dicalcium nitride hydride (Ca<sub>2</sub>NH) (space group Fd-3m, cubic) was studied in r2SCAN shifted to the HSE06 gap, where its refractive index n (λ → ∞) equals 2.17, its high-frequency dielectric constant ε<sub>∞</sub> equals 4.71, its refractive index n (λ = 589 nm) equals 2.31, its direct optical absorption onset E<sub>onset</sub> at 1 μm⁻¹ equals 2.96 eV, its theoretical E<sub>onset</sub> − E<sub>g</sub> equals 0.52 eV and its direct optical absorption onset E<sub>onset</sub> at 10 μm⁻¹ equals 3.53 eV.
Within r2SCAN+rVV10 shifted to the HSE06 gap, C<sub>36</sub>H<sub>28</sub>CuN<sub>2</sub>O<sub>2</sub> (space group P-1, triclinic) is found to have a refractive index n (λ → ∞) of 1.89, a high-frequency dielectric constant ε<sub>∞</sub> of 3.57, a refractive index n (λ = 589 nm) of 1.98, a long-wavelength birefringence of 0.498, a birefringence (λ = 589 nm) of 0.617 and an Abbe coefficient of 11.
K<sub>3</sub>ScF<sub>6</sub> (space group P2<sub>1</sub>/c, monoclinic) was studied in r2SCAN shifted to the HSE06 gap, where its refractive index n (λ → ∞) equals 1.42, its high-frequency dielectric constant ε<sub>∞</sub> equals 2.00, its refractive index n (λ = 589 nm) equals 1.42, its long-wavelength birefringence equals 0.003, its birefringence (λ = 589 nm) equals 0.003 and its Abbe coefficient equals 90.
Within r2SCAN shifted to the HSE06 gap, gallium orthovanadate (GaVO<sub>4</sub>) (space group Pnc2, orthorhombic) is found to have a refractive index n (λ → ∞) of 2.44, a high-frequency dielectric constant ε<sub>∞</sub> of 5.97, a refractive index n (λ = 589 nm) of 2.59, a long-wavelength birefringence of 0.269, a birefringence (λ = 589 nm) of 0.337 and an Abbe coefficient of 12.
Within r2SCAN+rVV10 shifted to the HSE06 gap, PO<sub>2</sub> (space group P2<sub>1</sub>/m, monoclinic) is found to have a refractive index n (λ → ∞) of 1.78, a high-frequency dielectric constant ε<sub>∞</sub> of 3.15, a refractive index n (λ = 589 nm) of 1.80, a long-wavelength birefringence of 0.205, a birefringence (λ = 589 nm) of 0.223 and an Abbe coefficient of 45.
Within r2SCAN shifted to the HSE06 gap, CaNpZrO<sub>6</sub> (space group P-31c, trigonal) is found to have a refractive index n (λ → ∞) of 2.01, a high-frequency dielectric constant ε<sub>∞</sub> of 4.03, a refractive index n (λ = 589 nm) of 2.06, a long-wavelength birefringence of 0.214, a birefringence (λ = 589 nm) of 0.234 and an Abbe coefficient of 30.
Within r2SCAN+rVV10 shifted to the HSE06 gap, (H3O)2ZrF6 (space group C2/c) is found to have a refractive index n (λ → ∞) of 1.49, a high-frequency dielectric constant ε<sub>∞</sub> of 2.21, a refractive index n (λ = 589 nm) of 1.49, a long-wavelength birefringence of 0.058, a birefringence (λ = 589 nm) of 0.059 and an Abbe coefficient of 90.
Ca3BiN (space group P63/mmc) was studied in r2SCAN+rVV10 shifted to the HSE06 gap, where its refractive index n (λ → ∞) equals 3.09, its high-frequency dielectric constant ε<sub>∞</sub> equals 9.54, its refractive index n (λ = 589 nm) equals 3.55, its long-wavelength birefringence equals 0.297, its birefringence (λ = 589 nm) equals 0.324 and its direct optical absorption onset E<sub>onset</sub> at 1 μm⁻¹ equals 1.08 eV.
C18H10Cd2N4O12 (space group C2/m) was studied in r2SCAN+rVV10 shifted to the HSE06 gap, where its refractive index n (λ → ∞) equals 2.03, its high-frequency dielectric constant ε<sub>∞</sub> equals 4.10, its refractive index n (λ = 589 nm) equals 2.32, its long-wavelength birefringence equals 0.449, its birefringence (λ = 589 nm) equals 0.792 and its direct optical absorption onset E<sub>onset</sub> at 1 μm⁻¹ equals 2.58 eV.
C<sub>12</sub>H<sub>8</sub>Cl<sub>2</sub>N<sub>2</sub> (space group P2<sub>1</sub>/c, monoclinic) was studied in r2SCAN+rVV10 shifted to the HSE06 gap, where its refractive index n (λ → ∞) equals 1.92, its high-frequency dielectric constant ε<sub>∞</sub> equals 3.68, its refractive index n (λ = 589 nm) equals 2.03, its long-wavelength birefringence equals 0.616, its birefringence (λ = 589 nm) equals 0.809 and its direct optical absorption onset E<sub>onset</sub> at 1 μm⁻¹ equals 3.13 eV.
Ca2BiSbO6 (space group R-3) was studied in r2SCAN shifted to the HSE06 gap+SOC, where its refractive index n (λ → ∞) equals 2.12, its high-frequency dielectric constant ε<sub>∞</sub> equals 4.48, its refractive index n (λ = 589 nm) equals 2.20, its long-wavelength birefringence equals 0.091, its birefringence (λ = 589 nm) equals 0.102 and its Abbe coefficient equals 16.
ordered Rb<sub>2</sub>Se<sub>0.5</sub>S<sub>0.5</sub> (space group P4/mmm, tetragonal) was studied in r2SCAN+rVV10 shifted to the HSE06 gap, where its refractive index n (λ → ∞) equals 1.80, its high-frequency dielectric constant ε<sub>∞</sub> equals 3.24, its refractive index n (λ = 589 nm) equals 1.88, its long-wavelength birefringence equals 0.001, its birefringence (λ = 589 nm) equals 0.002 and its Abbe coefficient equals 12.